Q: What does r²SCAN+U give for monoclinic strontium metavanadate (space group C2/c, #15)?
A: The magnetic moment is 0.00 μB per atom.

Q: What does r²SCAN+U give for rhombohedral Al3O6V (space group R3, #146)?
A: The magnetic moment is 0.00 μB per atom.

Q: What does DFT (r2SCAN) give for orthorhombic IrTiZr (space group Imma, #74)?
A: The magnetic moment is 0.00 μB per atom.

Task: estimate the r²SCAN+rVV10 result for trigonal SSe4Zn5 (space group P3m1, #156).
Answer: magnetic moment 0.00 μB per atom